formula & space group & case & functional & result \\
\hline
Ga$_4$BPAs$_4$ & Imm2 & under biaxial strain of +2% in the (100) plane & GFN1-xTB (tight binding) & cell volume per atom 21.9 Å^3/atom \\
VAu$_2$ intermetallic & Cmcm & - & MS-PBEl & largest local spin magnetic moment μ$_{spin}$ 2.030 Bohr magnetons \\